Simulation summary

## BiLi2LuTe4 (P2/m)
CAM-B3LYP results
theoretical band gap: 4.1 eV

## AlOS3W (P-1)
HSE06 hybrid DFT results
remark: doubtful: a missing or small moment may come from starting with too little spin, or none
density of states within about 0.4 eV of the Fermi level: 0.248 states/eV per atom